First-principles data

With r2SCAN, we obtain for Rh_Ir in a-Ir45Ta55 (mean value over the sites sampled) (remark: this method missed its lab check; a learned potential made the glass; only 2 sites gave a value; sites were chosen for an easy hop of the host's atom) a difference in vacancy-mediated diffusion activation energy from Ir self-diffusion, taken as barrier difference less vacancy binding energy of -0.10 eV.